Simulation summary

Crystal & Space group & Case & Functional & Remark & Result \\
\hline
gas-phase reaction Rh(acac)(chd) + H2 → RhH(chd) + Hacac & - & acac: acetylacetonato, chd: 1,3-cyclohexadiene & transition-state theory on CCSD(T)//PBE0-D3(BJ) & not checked against measurements; the saddle lies below the separated products; oxidative addition wasn't searched & log10 of the rate per molecule in s⁻¹ under 100 Pa of the co-reactant (200 °C) -9.0; log10 of the rate per molecule in s⁻¹ under 100 Pa of the co-reactant (300 °C) -5.8; log10 of the rate per molecule in s⁻¹ under 100 Pa of the co-reactant (400 °C) -4.3 \\
GeSi$_3$ & P$\bar{4}$m2 & Li$_{i}$ defect, alloy with ordered site occupancies & DFT (r2SCAN) & may be far off, from a poor partition & Bader charge of the Li atom (defect charge +1) 0.86 e \\
Y/Nb-codoped ZrO$_2$ in the antipolar Pbca phase, 3.12 cation% Y and 3.12 cation% Nb & - & fully relaxed Zr$_{30}$YNbO$_{64}$ supercell, one special quasi-random structure & DFT (LDA) & not checked against measurements & shortest edge of the pseudocubic cell 4.990 Å; middle edge of the pseudocubic cell 5.034 Å; longest edge of the pseudocubic cell 5.212 Å \\
wurtzite GaN with 4.17% Zn and 2.08% Nb on the cation sublattice & - & stress-free, single Ga$_{45}$Zn$_2$NbN$_{48}$ special quasirandom structure, collective polarization reversal through the hexagonal-BN-like intermediate & DFT (r2SCAN) & not checked against measurements & switching barrier 447.6 meV per formula unit; energy of the reversed state relative to the start, with the dopants left in place 0.7 meV per formula unit; spontaneous polarization (half the charge switched along c) 132.4 μC/cm² \\
Co & P63/mmc & cleavage through a sheet of Si on Co sites in the (0001) plane, 4.78 Si per nm² or 1 per 4 primitive cells of the plane, neutral cell, cut between atomic planes 1.98 Å apart & DFT (PBEsol) & - & traction (at a rigid opening of 0.25 Å) 27.8 GPa; traction (at a rigid opening of 0.45 Å) 34.5 GPa; traction (at a rigid opening of 0.51 Å) 34.5 GPa; traction (at a rigid opening of 0.65 Å) 33.5 GPa; traction (at a rigid opening of 0.9 Å) 28.2 GPa; traction (at a rigid opening of 1.4 Å) 16.2 GPa \\
CrB-type HfAl & Cmcm & r2SCAN-optimized geometry with lattice parameters a < c < b & DFT (PBEsol) & - & ballistic conductance per area (across the (111) plane) 0.727 ×10¹⁵ S/m² \\
an O vacancy with added N near the interface of amorphous Al2O3 on amorphous InGa3Zn2O8 & - & 0.7 Å into the amorphous Al2O3 from interface 1 & hybrid DFT (HSE06) & one site in one model; shallow levels aren't counted; includes a wider rearrangement of the stack; a charge that is stable in HSE06 wasn't tried in r2SCAN; its depth differs with its charge & stable charge with the Fermi level at the VBM of amorphous InGa3Zn2O8 3 e; stable charge with the Fermi level at the CBM of amorphous InGa3Zn2O8 -1 e \\
reaction Ru(acac)2(CO)2* → Ru(acac)(CO)2* + acac* on Ru(0001) precovered with 5.7 NH per nm² & - & 1.59 nm² cell, acac: acetylacetonate & RPBE//rev-vdW-DF2 & DFT didn't follow the whole path; the clean surface's value is doubtful & energy of the transition state less that on the clean surface, both relative to the gas 0.58 eV \\
amorphous InGaZnO4 (cooled at 270 K/ps) & - & Ga atom (bonded to 4 O at 1.81 to 1.86 Å), defect-free, quenched sample 3 & HSE06 on r2SCAN geometries & such values missed their lab check; a learned potential made the glass & quadrupole coupling C_Q of ⁷¹Ga -9.1 MHz \\
5-layer stack of MoS2 in AbA BcB AbA BaB CbC stacking & - & stacking order: bottom → top, anions: uppercase & DFT (LDA) & not checked against measurements & spacing between the facing atomic planes of layers 1 and 2 (from the bottom) 2.893 Å; spacing between the facing atomic planes of layers 2 and 3 (from the bottom) 2.897 Å; spacing between the facing atomic planes of layers 3 and 4 (from the bottom) 2.927 Å; spacing between the facing atomic planes of layers 4 and 5 (from the bottom) 2.893 Å \\
methylated amorphous SiO$_2$ as a model for SiOCH, with 2.8 Si–CH$_3$ nm⁻² and 1.4 OH nm⁻² & - & H2O adsorbed on a full inhibitor layer of bis(dimethylamino)dimethylsilane (bound by SiMe2(NMe2)2 + H* → SiC4H12N* + C2H7N; 0.7 per nm²), lateral cell area: 1.45 nm² & r2SCAN+rVV10 & one patch of a glass that a learned potential made; the slab may have a lower form & change in the cell's dipole moment on adsorption (positive if its positive end points outward) -0.24 e Å; zero-point correction to the adsorption energy 0.07 eV; harmonic entropy of adsorption (250 °C, 1 bar) -115 J/(mol K) \\
gaseous Al(OAc)2 & - & name: bis(acetato)aluminium & ωB97M-V//ωB97X-D3(BJ) & - & Al 3s share of the extra electron's orbital in the rearranged anion 57 %; Al 3p share of the extra electron's orbital in the rearranged anion 26 %; O 2p share of the extra electron's orbital in the rearranged anion 8 %; root-mean-square radius of the extra electron's orbital in the rearranged anion 1.9 Å \\
Lu-substituted wurtzite AlN (8.33% cation-site substitution) & - & (0001) thin film, -3% epitaxial strain, one Al$_{44}$Lu$_4$N$_{48}$ SQS supercell, lowest unconstrained path found for ferroelectric switching of 48 f.u. & DFT (r2SCAN) & not checked against measurements & switching barrier 78.1 meV per formula unit \\
Ir(111)-(2×2) with 0.25 ML of O in fcc sites & - & Cl atom (in ClSi; bonded to Si) of reacted SiH3Cl (split into ClSi (on Ir and O), 2 × H (on Ir) and OH (with O from the slab, with no bond to the surface)), adsorption density 0.98 nm⁻² & RPBE ΔSCF on r2SCAN+rVV10 geometries & its lab check passed, but had no case like this; other products may be lower & core-level Cl 2p3/2 binding energy (from the Fermi level, calibrated to one measured line) 198.80 eV \\
gas-phase reaction ZnCl(dmp) → ZnCl + dmp & - & dmp: 3-dimethylaminopropyl & a collision-limit estimate on CCSD(T)//PBE0-D3(BJ) & not checked against measurements & log10 of an upper bound on the high-pressure rate constant in s⁻¹ (200 °C) -22.2; log10 of an upper bound on the high-pressure rate constant in s⁻¹ (300 °C) -14.9; log10 of an upper bound on the high-pressure rate constant in s⁻¹ (400 °C) -9.7 \\
the reaction cyclo[CCH(O)CHCHCHCH]* + O* → cyclo[CCH(O)CCHCHCH]* + OH* on Mo(111) & - & - & RPBE//rev-vdW-DF2 & not checked against measurements & reaction energy (each species adsorbed separately) 0.20 eV \\
gaseous HCl & - & name: hydrogen chloride & CCSD(T)//ωB97X-D3(BJ) & not checked against measurements & adiabatic ionization energy 12.65 eV \\
gaseous TaCl3(NMe2)2 & - & - & PBE0-D3(BJ) & - & dipole moment 3.96 D; HOMO energy -7.17 eV; calculated HOMO-LUMO gap 4.91 eV; zero-point energy 441.1 kJ/mol; standard entropy at 298 K 533 J/(mol K); harmonic wavenumber of the strongest infrared band 985 cm-1 \\
amorphous indium gallium zinc oxide with an atomic ratio of In:Ga:Zn = 4:1:1 & - & non-defective cell, melt-quench realization 2 & r2SCAN ΔSCF & such values missed their lab check; a learned potential made the glass & change in the mean binding-energy difference O 1s less In 3d (relative to crystalline In2O3) 0.13 eV; change in the mean binding-energy difference O 1s less Ga 2p (relative to crystalline β-Ga2O3) -0.32 eV; change in the mean binding-energy difference O 1s less Zn 2p (relative to crystalline ZnO) -0.48 eV \\
W in place of one Rh atom 4.3 Å below the Rh(111) surface & - & - & BEEF-vdW on rescaled rev-vdW-DF2 geometries & the same calculation in rev-vdW-DF2 missed its lab check on pure metals & substitution energy (W taken from solid W, Rh returned to solid Rh) -1.04 eV \\
a-Ta$_2$O$_5$ with a surface OH coverage of 4.7 per nm² & - & reaction [C4H9S]* + Ru(tmm)(CO)3 → [C4H9S]Ru(tmm)(CO)2* + CO (Ru(tmm)(CO)3 = tricarbonyl(trimethylenemethane)ruthenium) at a full inhibitor layer of butanethiol (bound by BuSH + OH* → C4H9S* + H2O; 3.1 per nm²), less one molecule per cell,, lateral cell area: 1.27 nm² & rev-vdW-DF2//r2SCAN+rVV10 & not checked against measurements; an unconfirmed saddle; one patch of a glass that a learned potential made; the slab has a lower form & transition-state energy (relative to the separated reactants) 1.17 eV; activation barrier (from the adsorbed state) 2.07 eV \\
+2 charge state of a peroxide created by self-trapping of holes in a-In-Ga-O (In-to-Ga ratio of 3 to 1) & - & within a few Å of a VBM O site, initial bond lengths: O–Ga 2.03 Å, O–In 2.08 and 2.08 Å & HSE06 (relaxed in HSE06) & a learned potential made the glass; not checked against measurements, and a related check on crystals missed; one site in one model & effective correlation energy U -0.67 eV \\
β-Si3N4(0001) with 6.0 NH2 and 6.0 NH per nm² & - & gain peak (mostly the symmetric N-H stretch of weakly hydrogen-bonded NH2 bonded to Si) in the infrared difference spectrum (after less before, reacting groups only, field normal to the surface, 20 cm-1 line width) of the step N-H* + SiMe3(NMe2) → N-SiMe2(NMe2)* + CH4, 1.5 nm² cell & r2SCAN+rVV10 & such values missed their lab check in r2SCAN+rVV10; the product may have lower forms & harmonic wavenumber 3462 cm-1 \\
Al(CH$_3$)ClF adsorbed on Al-terminated γ-TiAl(110) & - & - & RPBE//rev-vdW-DF2 & the same calculation in rev-vdW-DF2 missed its lab check on binding energies & harmonic free energy of adsorption at 10 Pa (200 °C) 0.22 eV; harmonic free energy of adsorption at 10 Pa (300 °C) 0.49 eV; harmonic free energy of adsorption at 10 Pa (400 °C) 0.76 eV \\
hydrolytic Si–O cleavage facilitated by aqueous H$_2$PO$_4$⁻ in a SiF$_3$-OSi(OH)$_3$ cluster representing SiO$_2$ & - & 3 additional explicit H₂O, etchant at 1 mol L⁻¹, associative reaction path & ωB97M-V/SMD//B3LYP-D4 & this method missed its lab check & electronic energy of the reactant complex relative to the separated reactants -57.2 kJ/mol; electronic energy of the first intermediate relative to the separated reactants (adduct) -79.9 kJ/mol; electronic energy of the second transition state relative to the separated reactants (H transfer) -67.4 kJ/mol; electronic energy of the second intermediate relative to the separated reactants (adduct) -97.0 kJ/mol; electronic energy of the third transition state relative to the separated reactants (H transfer) -48.5 kJ/mol; electronic energy of the third intermediate relative to the separated reactants (adduct) -49.3 kJ/mol \\
bare TiN(100) & - & surface Ti atom (bonded to 5 N, and to O of the adsorbate; 0.1 Å above the adsorbate-free surface's top heavy atom) beside intact adsorbed NO, coverage 0.86 per nm² & r2SCAN ΔSCF on r2SCAN+rVV10 geometries & its lab check passed, but had no case like this & core-level Ti 2p3/2 binding-energy shift (relative to the substrate's own line) 0.56 eV; initial-state part of the Ti 2p3/2 shift (relative to the substrate's own line) 0.57 eV; final-state (screening) part of the Ti 2p3/2 shift (relative to the substrate's own line) -0.01 eV \\
atomic S adsorbed on bare cubic TaN(100), distorted & - & 0.65/nm² coverage & rev-vdW-DF2 & the thin slab distorts; the surface is metastable, as it has a lower form & shortest bond from adsorbate S to surface Ta 2.18 Å \\
tetragonal GeO$_2$ & - & V$_{O}$-Al$_{Ge}$, charge state +1 & DFT (r2SCAN) & such values missed their lab check & initial-state O 1s binding-energy shift from the perfect crystal (mean over 2 atoms 2.9 Å from the defect's centre, the higher in value of 2 sorts there) 0.63 eV; initial-state Ge 2p binding-energy shift from the perfect crystal (one atom 3.0 Å from the defect's centre) 0.67 eV; initial-state O 1s binding-energy shift from the perfect crystal (mean over 2 atoms 3.5 Å from the defect's centre) 0.67 eV; initial-state Ge 2p binding-energy shift from the perfect crystal (one atom 3.6 Å from the defect's centre) 0.04 eV; initial-state O 1s binding-energy shift from the perfect crystal (one atom 3.7 Å from the defect's centre) 0.45 eV; initial-state O 1s binding-energy shift from the perfect crystal (one atom 4.2 Å from the defect's centre) 0.62 eV \\
B1 MgO & - & migration of the Al$_{Mg}$–V$_{Mg}$ pair, path: the lowest for long-range travel, charge -1 & DFT (r2SCAN) & a rival form or path lies close; not checked against measurements & migration barrier at a hydrostatic volume change of -1.5% 2.333 eV; migration barrier at a hydrostatic volume change of +1.5% 2.137 eV; migration barrier at -2% biaxial strain in the (001) plane in the most favourable orientation 2.415 eV; migration barrier at +2% biaxial strain in the (001) plane in the most favourable orientation 2.046 eV; migration barrier at -1% strain under uniaxial stress along [110] in the most favourable orientation 2.234 eV; migration barrier at +1% strain under uniaxial stress along [110] in the most favourable orientation 2.133 eV \\
amorphous indium gallium zinc oxide with an atomic ratio of In:Ga:Zn = 2:1:2 & - & Ga atom (neighbours O at 1.84, 1.85 and 1.89 Å; nearest metal Zn at 3.09 Å; 1.8 Å from the defect) with the most spin in its sphere at an O vacancy (charge +1; the missing O was bonded to 2 In, 1 Ga and 1 Zn; nearest metals Ga at 1.8 Å, Zn at 1.9 Å, In at 2.7 Å, In at 2.7 Å and Zn at 3.3 Å) & LAK on r2SCAN geometries & a learned potential made the glass; this form is never the stable one in HSE06 & net s spin on the atom (in its PAW sphere) 0.048 electrons; net p spin on the atom (in its PAW sphere) 0.062 electrons; net d spin on the atom (in its PAW sphere) 0.011 electrons \\
monoclinic HfO$_2$ & P2$_1$/c & Mg$_{Hf}$ defect, charge -1, spin 1/2, about C1 symmetry, nucleus: O with 3 Hf at 2.04 to 2.18 Å, 2.71 Å from the atom with the most spin & r2SCAN on HSE06 geometries & this charge is never the stable one; the sign means little, as η is near 1 & quadrupole coupling eQVzz/h of ¹⁷O 1.25 MHz \\
the reactant complex of the gas-phase oxidative addition Rh(Me-amd)(CO) + H2O → RhH(Me-amd)(OH)(CO) & - & singlet; Me-amd: N,N'-dimethylacetamidinate & ωB97M-V//ωB97X-D3(BJ) & not checked against measurements & enthalpy at 298 K relative to the separated reactants -80.8 kJ/mol \\